{"compound": "H at the Σ17 (410)[001] symmetric tilt grain boundary in fcc Cu", "system": "areal solute density 1.26 atoms/nm²", "method": "r2SCAN", "remark": "this method missed its lab check", "segregation energy at the most stable site, relative to the most stable site in bulk Cu (negative = bound) [eV]": -0.27}